First-principles data

θ-TaN(0001) terminated by a full layer of NH at the sites of the next N layer, reaction N-H* + MoO2Cl2 → N-MoO2Cl* + HCl (first ligand exchange), A = 0.89 nm² per surface cell by r2SCAN+rVV10 (remark: its electronic state is in doubt) => d(H–Cl) at the TS (bond formed) 1.55 angstrom, d(Mo–N) at the TS (bond formed) 1.99 angstrom, R(N-H) in the transition-state geometry, bond broken 1.51 angstrom, R(Mo-Cl) in the transition-state geometry, bond broken 2.79 angstrom, lower limit of the transition-state imaginary frequency 1001 cm^-1
gas-phase dissociative ionization e⁻ + TaO(OH)(OtBu)2 → Ta(OH)(OtBu)2⁺ + O + 2 e⁻ by B2GP-PLYP-D3(BJ)//ωB97X-D3(BJ) (remark: not checked against measurements) => 0 K thermochemical threshold energy 13.60 eV
TiN/Al0.67Sc0.33N/TiN stack in short circuit ((0001)-oriented wurtzite film, Ti-terminated (111) electrodes), 8 cation planes thick, ordered alloy with zigzag chains of the rarer cation, rock-salt TiN strained to fit the film, abrupt single-domain model, with 1 N removed and 1 O added for each outermost cation at its top interface, polarized away from the top interface by PBEsol with a finer k-mesh on r2SCAN+rVV10 geometries (remark: the same calculation in HSE06 missed its lab check; the electrode is strained by up to 5.6%) => Φn (P pointing away from the interface) 0.84 eV, Schottky barrier for electrons ΦBn (P toward the contact) 1.50 eV, hole barrier Φh at the interface with negative bound polarization charge 2.08 eV, hole barrier Φh at the interface with positive bound polarization charge 1.42 eV
cubic diamond (carbon), complex of a substitutional Be atom and a substitutional Be atom, charge 0, spin 1, about C3v symmetry, nucleus: Be with 6 C at 1.60 to 2.04 Å and 1 Be at 1.86 Å, part of the defect, 3.12 Å from the atom with the most spin by r2SCAN on HSE06 geometries => ⁹Be Fermi contact parameter 0.89 MHz, axial hyperfine constant (A∥ − a_iso)/2 of the ⁹Be nucleus 0.55 MHz, ⁹Be nuclear quadrupolar coupling constant CQ 2.27 MHz, spin density integrated over the atom's Voronoi cell 0.044 electrons
the reaction Ir(MeCp)(cod)* → Ir(cyclo[C(CH2)CHCHCHCH])(cod)* + H* on Ir(111) precovered with 7.4 O per nm², 1.61 nm² cell, cod: 1,5-cyclooctadiene by rev-vdW-DF2 (remark: this method missed its lab check on clean surfaces' barriers; any barrier to entering the layer is left out) => transition-state energy relative to the gas-phase reactant -0.24 eV
pristine (111) facet of Pt, ordered monolayer of the sulfonic acid C18H38O3S (R-SO3H → RSO3* + ½ H2, R = octadecyl), 4.28 molecules/nm², 2 per cell by rev-vdW-DF2 (remark: this kind of calculation missed its lab check; such tilts were far too large; includes a rearrangement of the surface) => tail tilt ⟨θ⟩ from the surface normal 42 degrees
trigonal LN, interstitial Cl atom, each chemical potential set to the energy per atom of the pure element by HSE06 (remark: a lower state may be missing; not checked against measurements) => E_form at the VBM (q = -1) 7.09 eV
vanadium disilicide (VSi2) (space group P6_222, No. 180), free-standing (10-11) slab, 1.07 nm thick,, atomic layers: 23, termination: Si on both faces, as-cut spacing to next Si layer: 0.60 Å, temperature: 300 K, transport direction: [1-210] by RPBE on rescaled r2SCAN geometries (remark: not checked against measurements; functionals differ widely on its moments) => conductance per unit width in the ballistic limit 3.58 G₀/nm, specific ballistic conductance Gb/A 0.255 ×10¹⁵ S/m², ballistic conductance per unit area relative to bulk 0.612, conductivity ratio σ/σ_bulk assuming equal, constant relaxation times 0.363